Computed values

crystal & case & method & remark & result \\
\hline
amorphous Al₂O₃/amorphous InGaZn₄O₇ heterostructure & O atom (bonded to 3 Al at 1.73 to 2.01 Å; 1.4 Å from the defect's centre; 2.3 Å into the amorphous Al2O3 from the interface) at an O vacancy with added 2 H (charge +2; 1.4 Å into the amorphous Al2O3 from the interface) in a stack & r2SCAN ΔSCF on HSE06 geometries & atoms' shifts narrowly missed their lab check; one small model of the interface; includes a wider rearrangement of the stack & core-level O 1s binding-energy shift (relative to the same atom without the defect) 1.68 eV \\
InGaZnO₄ in the amorphous state & O atom (neighbours Ga at 1.85 Å (which has 4 O), Zn at 1.94 Å (4 O), Ga at 1.95 Å (5 O)), undefected host, quenched structure no. 8 & LAK ΔSCF on r2SCAN geometries & not checked against measurements; a learned potential made the glass & core-level O 1s binding-energy shift (relative to its element's mean in the defect-free film) -0.45 eV \\
amorphous Ga-Zn mixed oxide with a molar Ga-to-Zn ratio of 1:5 & O atom (of a hydroxyl; neighbours Zn at 1.99 Å (which has 4 O), Zn at 2.09 Å (4 O), Zn at 2.10 Å (4 O); H at 0.968 Å; 0.97 Å from the defect) at interstitial H (charge +1; as a hydroxyl; nearest metals Zn at 2.4 Å, Zn at 2.6 Å, Zn at 2.6 Å, Zn at 3.0 Å and Ga at 3.0 Å) & HSE06 ΔSCF on r2SCAN geometries & a learned potential made the glass; without the cell's charged background, about 0.2 eV higher per unit of positive charge & core-level O 1s binding-energy shift (relative to its element's mean in the defect-free film) 2.10 eV \\
HfSiO₄/Si(001) stack & O atom (bonded to 2 Si at 1.62 to 1.63 Å with an angle of 124°; 3.0 Å into the amorphous HfSiO4 from the interface) in a stack & HSE06 ΔSCF & atoms' shifts narrowly missed their lab check; one small model of the interface & core-level O 1s binding-energy shift (relative to the mean line inside the amorphous HfSiO4) 0.55 eV \\
amorphous In-Zn oxide (In:Zn = 1:3) & O atom (neighbours Zn at 1.99 Å (which has 4 O), In at 2.06 Å (4 O), In at 2.18 Å (5 O), In at 2.44 Å (5 O); 2.7 Å from the defect) at an O vacancy (charge 0; the missing O was bonded to 2 In and 1 Zn; nearest metals Zn at 1.6 Å, In at 1.9 Å, In at 2.3 Å, Zn at 2.7 Å and Zn at 3.1 Å) & LAK ΔSCF on r2SCAN geometries & not checked against measurements; a learned potential made the glass; it may ionize in a larger cell & core-level O 1s binding-energy shift (relative to its element's mean in the defect-free film) -0.19 eV \\
SiO2 on Si(001) under 1.5% biaxial tension & O atom (bonded to 2 Si at 1.63 to 1.65 Å with an angle of 132°; 3.4 Å from the defect's centre; 1.7 Å into the amorphous SiO2 from the interface) at an O vacancy (charge 0; 0.3 Å into the Si from the interface) in a stack & PBEsol ΔSCF on HSE06 geometries & atoms' shifts narrowly missed their lab check; one small model of the interface & core-level O 1s binding-energy shift (relative to the mean line inside the amorphous SiO2 without the defect) -0.81 eV; initial-state part of the O 1s shift (relative to the mean line inside the amorphous SiO2 without the defect) 0.04 eV; final-state (screening) part of the O 1s shift (relative to the mean line inside the amorphous SiO2 without the defect) -0.85 eV \\
bare Si(100) slab with p(2×2) dimer buckling & O atom (bonded to H and C, and to Si of the surface) of intact adsorbed MeOH, surface concentration Γ = 0.85 nm⁻² & HSE06 ΔSCF on r2SCAN+rVV10 geometries & not checked against measurements & core-level O 1s binding-energy shift (relative to O bonded to H and C in gaseous MeOH) 0.95 eV \\
bare AlN(101̄0) surface & O atom (bonded to H and C, and to Al of the surface) of intact adsorbed EtOH, surface concentration Γ = 1.08 nm⁻² & PBEsol ΔSCF on r2SCAN+rVV10 geometries & not checked against measurements; at best metastable, as a reacted form is lower & core-level O 1s binding-energy shift (relative to O bonded to H and C in gaseous EtOH) 0.78 eV \\